Computed values

## α-cristobalite SiO$_2$(101) surface with a single-silanol density of 4.9 nm⁻², reaction Ni(CO)4 → Ni(CO)3* + CO (neutral ligand's displacement), 1.63 nm² surface cell
transition-state theory on HSE06-D3(BJ)//r²SCAN+rVV10 results
remark: not checked against measurements
log10 of the rate constant of crossing the barrier in s⁻¹ (from the adsorbed state, 300 °C): 4.7
log10 of the rate constant of crossing the barrier in s⁻¹ (from the adsorbed state, 400 °C): 6.0

## amorphous Si$_3$N$_4$ with NH$_2$ and NH surface densities of 4.3 and 4.3 nm⁻², etch step (*N)2(*NH)Si(NH2) + HF(g) + NH3(g) → (*N)2SiF(NH2)···*NH2 + NH3(g) (HF adding across the Si-N back bond (to *NH), with NH3 as the proton's relay), reacting Si with initial Si–N 1.71, 1.71, 1.81, 1.85 Å, 1.16 nm² supercell
transition-state theory on RPBE//r²SCAN+rVV10 results
remark: r2SCAN+rVV10 missed its lab check on barriers; a higher saddle may lie on the way; a lower path may exist; its edge-sharing tetrahedra may be unusually reactive; one patch of a glass that a learned potential made; one site of one small amorphous model; other bonds change too; the saddle covers only a later part of the step; the surface is metastable, as it has a lower form
log10 of the rate constant of crossing the barrier in s⁻¹ (from the adsorbed state, 25 °C): -5.6
log10 of the rate constant of crossing the barrier in s⁻¹ (from the adsorbed state, 250 °C): 2.1
log10 of the rate constant of crossing the barrier in s⁻¹ (from the adsorbed state, 600 °C): 6.2

## otherwise clean AlAs(110), reaction Ga(C2H5)2* → GaC2H5* + H* + C2H4(g) (β-hydride elimination; the group's β H atom goes to a surface Al atom that is three or more bonds from its site) at two bonded surface atoms (Al-H and As-Ga(C2H5)2), 1.36 nm² cell
transition-state theory on ωB97M-V//r²SCAN+rVV10 results
remark: not checked against measurements
log10 of the rate constant of crossing the barrier in s⁻¹ (400 °C): 2.0
log10 of the rate constant of crossing the barrier in s⁻¹ (550 °C): 3.9
log10 of the rate constant of crossing the barrier in s⁻¹ (700 °C): 5.3

## otherwise unpassivated InN(10$\bar{1}$0) surface, reaction GaCl2* → GaCl* + Cl* (decomposition of an adsorbed fragment; the group's Cl moves to a surface In atom that is three or more bonds from its site, and its Ga atom bonds to a surface N atom that is two bonds from its site) at two bonded surface atoms (In-H and N-GaCl2), 1.61 nm² surface cell
transition-state theory on RPBE//r²SCAN+rVV10 results
remark: r2SCAN+rVV10 missed its lab check on barriers; the surface rearranged as it relaxed
log10 of the rate constant of crossing the barrier in s⁻¹ (from the start of the path, 400 °C): 11.7
log10 of the rate constant of crossing the barrier in s⁻¹ (from the start of the path, 550 °C): 11.9
log10 of the rate constant of crossing the barrier in s⁻¹ (from the start of the path, 700 °C): 12.1

## hydroxylated monoclinic ZrO2(001), with 7.5 bridging OH per nm², reaction O-H* + TaCl5 → O-TaCl4* + HCl (first ligand exchange), 1.07 nm² cell
transition-state theory on RPBE//r²SCAN+rVV10 results
remark: r2SCAN+rVV10 missed its lab check on barriers; a higher saddle may lie on the way; a lower path may exist; the saddle may be that of another motion
log10 of the rate constant of crossing the barrier in s⁻¹ (from an intermediate, 100 °C): 0.2
log10 of the rate constant of crossing the barrier in s⁻¹ (from an intermediate, 200 °C): 3.1
log10 of the rate constant of crossing the barrier in s⁻¹ (from an intermediate, 300 °C): 5.0
log10 of the rate constant of crossing the barrier in s⁻¹ (from an intermediate, 400 °C): 6.4

## OH-covered bixbyite In$_2$O$_3$(111), bridging OH site density 3.4 per nm², reaction OH* + NH3 → NH2* + H2O (surface group's replacement), 1.78 nm² surface cell
transition-state theory on HSE06-D3(BJ)//r²SCAN+rVV10 results
remark: not checked against measurements; the barrier may be largely the molecule's release from another site; the products lie above the transition state
log10 of the rate constant of crossing the barrier in s⁻¹ (from the adsorbed state, 400 °C): 5.7

## GaAs(110) fully covered by OH on the top Ga sites and H on the top As sites, one per site, reaction O-H* + InMe3 → O-InMe2* + CH4 (first ligand exchange), 1.35 nm² surface cell
transition-state theory on ωB97M-V//r²SCAN+rVV10 results
remark: r2SCAN+rVV10 missed its lab check on barriers
log10 of the rate constant of crossing the barrier in s⁻¹ (from the adsorbed state, 300 °C): 6.0
log10 of the rate constant of crossing the barrier in s⁻¹ (from the adsorbed state, 400 °C): 7.1

## hydroxylated monoclinic HfO2(001), with 7.6 bridging OH per nm², reaction O-H* + TiCl4 → O-TiCl3* + HCl (first ligand exchange), 1.06 nm² cell
transition-state theory on r²SCAN+rVV10 results
remark: this method missed its lab check on barriers; a lower path may exist
log10 of the rate constant of crossing the barrier in s⁻¹ (from the adsorbed state, 100 °C): -8.2
log10 of the rate constant of crossing the barrier in s⁻¹ (from the adsorbed state, 200 °C): -3.6
log10 of the rate constant of crossing the barrier in s⁻¹ (from the adsorbed state, 300 °C): -0.6
log10 of the rate constant of crossing the barrier in s⁻¹ (from the adsorbed state, 400 °C): 1.4

## otherwise H-terminated Si(110), reaction GeCl3* + H* → GeCl2* + HCl(g) (elimination from an adsorbed fragment; the group's Cl leaves with the other site's H, and its Ge atom bonds to that site) at two bonded surface atoms (Ge-GeCl3 and Ge-H), 1.25 nm² supercell
transition-state theory on HSE06-D3(BJ)//r²SCAN+rVV10 with a CCSD(T) cluster correction results
remark: not checked against measurements; the saddle may be that of another motion
log10 of the rate constant of crossing the barrier in s⁻¹ (400 °C): -1.7
log10 of the rate constant of crossing the barrier in s⁻¹ (600 °C): 2.0
log10 of the rate constant of crossing the barrier in s⁻¹ (800 °C): 4.4
log10 of the rate constant of crossing the barrier in s⁻¹ (1000 °C): 6.0

## bare Ir(111), reaction RuO4 → RuO3* + O* (dissociative adsorption), 1.02 nm² cell
transition-state theory on rev-vdW-DF2//r²SCAN+rVV10 results
remark: r2SCAN+rVV10 missed its lab check on barriers; a barrierless path may exist; a lower path may exist
log10 of the rate constant of crossing the barrier in s⁻¹ (from the adsorbed state, 100 °C): 7.7
log10 of the rate constant of crossing the barrier in s⁻¹ (from the adsorbed state, 200 °C): 8.8
log10 of the rate constant of crossing the barrier in s⁻¹ (from the adsorbed state, 300 °C): 9.6
log10 of the rate constant of crossing the barrier in s⁻¹ (from the adsorbed state, 400 °C): 10.1

## TiN(111), with a full layer of NH in the places of the next N, reaction N-H* + TiBr4 → N-TiBr3* + HBr (first ligand exchange), 0.93 nm² cell
transition-state theory on RPBE//r²SCAN+rVV10 results
remark: r2SCAN+rVV10 missed its lab check on barriers; a higher saddle may lie on the way; a lower path may exist
log10 of the rate constant of crossing the barrier in s⁻¹ (from the adsorbed state, 400 °C): 0.5

## (NH$_2$ + H)/Si(100)-(2×1) (one pair on each dimer, every NH$_2$ on the same side of the row), etch step (*Si)2(*SiH)Si(NH2) + HF(g) + H2O(g) → (*Si)(*SiH)SiF(NH2) + *SiH + H2O(g) (HF breaking the Si-Si back bond, with H2O as the proton's relay), 1.18 nm² surface cell
transition-state theory on RPBE//r²SCAN+rVV10 results
remark: r2SCAN+rVV10 missed its lab check on barriers
log10 of the rate constant of crossing the barrier in s⁻¹ (from the adsorbed state, 25 °C): -22.4
log10 of the rate constant of crossing the barrier in s⁻¹ (from the adsorbed state, 250 °C): -7.2
log10 of the rate constant of crossing the barrier in s⁻¹ (from the adsorbed state, 600 °C): 1.0